First-principles data

crystal	space group	case	experiment	theory	remark	result
BaIr2PdGa4	#166	-	-	DFT (LDA)	doubtful	density of states within about 0.4 eV of the Fermi level 0.378 states/eV per atom
Sr2Zn3InAl4	C222	Ni substituting for Zn (4-fold site), 1 in 9	-	r²SCAN+rVV10	-	density of states within about 0.4 eV of the Fermi level 0.336 states/eV per atom
TiAlN	#119	substitutional Zr on the Ti site, site fraction 1/10	-	DFT (r2SCAN)	-	density of states within about 0.4 eV of the Fermi level 0.479 states/eV per atom
tetragonal SrCuO2	-	substitutional Au on the Cu site, site fraction 1/8	-	hybrid DFT (HSE06)	-	density of states within about 0.4 eV of the Fermi level 0.133 states/eV per atom
Sn5Ge5Si2	#6	substitutional C on the Ge site (next to 2 Ge and 2 Sn), site fraction 1/10	-	DFT (r2SCAN)	-	density of states within about 0.4 eV of the Fermi level 0.112 states/eV per atom
SrIrGe2	C2/c	Na substituting for Sr, 1 in 8	-	DFT-PBEsol	-	density of states within about 0.4 eV of the Fermi level 0.470 states/eV per atom
Co4Ni2Al9	#146	-	-	DFT-PBEsol	-	density of states within about 0.4 eV of the Fermi level 0.625 states/eV per atom; energy of mixing from Co2Al3 and Ni2Al3 in the P-3m1 structure -2.772 meV/atom
Ta3ZnC2	#194	substitutional B on the C site, site fraction 1/16	-	hybrid DFT (HSE06)	-	density of states within about 0.4 eV of the Fermi level 0.291 states/eV per atom
CaCuF5	C2/c	O substituting for F (site 1 of 3), 5% O	-	DFT-PBEsol	not the ground state; doubtful: the moment doesn't fit the electron count, so bands are partly filled on this k-mesh	density of states within about 0.4 eV of the Fermi level 0.313 states/eV per atom; spin polarisation near the Fermi level 7.67 %; net spin moment of the cell 6.415 μB; largest spin moment on one atom 0.943 μB
CaPt2ZnSi	#129	-	-	HSE12s	-	density of states within about 0.4 eV of the Fermi level 0.383 states/eV per atom
PtCoNi2B4	#6	-	-	LAK	-	density of states within about 0.4 eV of the Fermi level 0.431 states/eV per atom
Hf3AlN	#63	-	Hf3AlN (phase not stated): shear modulus = 100 GPa (ceramic), Young's modulus = 246 GPa (ceramic)	DFT (r2SCAN)	-	density of states within about 0.4 eV of the Fermi level 0.459 states/eV per atom; shear modulus (Hill average) 107.7 GPa; Young's modulus (Hill average) 264.7 GPa; Poisson's ratio (Hill average) 0.229; longitudinal speed of sound in a polycrystal 5.156 km/s; transverse speed of sound in a polycrystal 3.058 km/s
Sc3Rh2Al	P4/mmm	neutral Rh vacancy, 24-atom cell	-	DFT-PBEsol	-	density of states within about 0.4 eV of the Fermi level 0.605 states/eV per atom
MgFe2	#227	neutral Fe antisite on the Mg site, 24 atoms/cell	-	hybrid DFT (HSE06)	-	density of states within about 0.4 eV of the Fermi level 0.473 states/eV per atom; spin polarisation near the Fermi level -41.12 %; net spin moment of the cell 46.96 μB; largest spin moment on one atom 3.329 μB
Mn2AgSnSe4	#121	-	-	DFT-PBEsol	-	density of states within about 0.4 eV of the Fermi level 0.333 states/eV per atom; largest spin moment on one atom 3.889 μB
Ta5VSn2	#115	-	-	hybrid DFT (HSE06)	-	density of states within about 0.4 eV of the Fermi level 0.812 states/eV per atom
Mg2ScSn	#123	-	-	SOGGA	-	density of states within about 0.4 eV of the Fermi level 0.399 states/eV per atom
NbMoSe4	#160	neutral Nb self-interstitial, 24 atoms/cell	-	GFN1-xTB (tight binding)	doubtful: it relaxed to a cell whose proportions differ from the given one's by over 8%	density of states within about 0.4 eV of the Fermi level 0.670 states/eV per atom
Sc2V2GeSi	P4mm	As substituting for Ge, 1 in 4	-	hybrid DFT (HSE06)	-	density of states within about 0.4 eV of the Fermi level 0.399 states/eV per atom; spin polarisation near the Fermi level 22.99 %; net spin moment of the cell 5.272 μB; largest spin moment on one atom 0.292 μB
CaAg2IrF8	#10	-	-	DFT-PBEsol	-	density of states within about 0.4 eV of the Fermi level 0.482 states/eV per atom; spin polarisation near the Fermi level -27.35 %; largest spin moment on one atom 0.395 μB
AuAl7	#225	substitutional Zn on the Al site (next to 12 Al), site fraction 1/56	-	AM05	doubtful	density of states within about 0.4 eV of the Fermi level 0.383 states/eV per atom
Zr3O	#182	substitutional Pd on the Zr site, site fraction 1/18	-	DFT-PBEsol	-	density of states within about 0.4 eV of the Fermi level 0.704 states/eV per atom
ScHfRhZn	P4mm	Al substituting for Zn, 1 in 8	-	r²SCAN+SOC	-	density of states within about 0.4 eV of the Fermi level 0.592 states/eV per atom
Rh3IrGe4	#6	neutral interstitial C, 32 atoms/cell	-	HSEsol	-	density of states within about 0.4 eV of the Fermi level 0.183 states/eV per atom